Simulation summary

In2Ga4Se3S3, sheet, +3% uniaxial strain along a shortest lattice vector
functional: PBE
m<sub>h</sub>* (harmonic average over directions): 3.285 m_e

Cd2Zn2S3Se (P3m1)
functional: PBE
m<sub>h</sub>* (harmonic average over directions): 0.362 m_e

zinc-blende Si<sub>0.5</sub>Ge<sub>0.5</sub>
functional: GLLB-SC
m<sub>h</sub>* (harmonic average over directions): 0.152 m_e

ordered WS<sub>1.5</sub>Te<sub>0.5</sub> (Pmc2<sub>1</sub>, orthorhombic), -3.6% uniaxial strain along [100], other dimensions held
functional: PBE+D3(BJ)
remark: doubtful
m<sub>h</sub>* (harmonic average over directions): 1.217 m_e